DFT results

We ran r²SCAN on LiLuSTe (space group P3m1) and found that its calculated band gap is 2.1 eV. We ran HSE on a neutral vacancy on the gallium sublattice (V_Ga) in GaAl5As2Sb4 (space group P3m1) (48-atom host supercell) and found that its calculated widest gap near the Fermi level is 0.355 eV and its calculated gap between filled and empty levels is 0.000 eV. We ran SG4 on TaPt (space group P4/nmm) and found that its density of states within about 0.4 eV of the Fermi level is 0.497 states/eV per atom. We ran HISS on the (110) face of Ti2V2GaS8 (space group Imm2) (thickness t = 9.7 Å) and found that its magnetic moment is 0.4 μB per atom. We ran r²SCAN on a tin dopant on an aluminum site (Sn_Al) in rhombohedral LaAlO3 (space group R-3c) (substituted fraction x = 1/8) (remark: doubtful) and found that its substitution energy is 7.6 eV. We ran HSE on the (11-20) surface of LaCoPoO6 (space group P312) (10.4 Å film) and found that its largest spin moment on one atom is 1.365 μB. When a phosphorus dopant on a tellurium site (P_Te) (4-fold site) in Pt4AgTe8 (space group I-4m2) (substituted fraction x = 1/16) is calculated with OFR2, the density of states within about 0.4 eV of the Fermi level is 0.362 states/eV per atom. When a neutral vacancy on the oxygen sublattice (V_O) in Rb4IrO4 (space group I4/m) (36-atom simulation cell, with respect to the elemental phases) is calculated with r2SCAN+rVV10 (remark: not the ground state; doubtful: it includes the strain energy of another functional's geometry), the formation energy is 4.1 eV.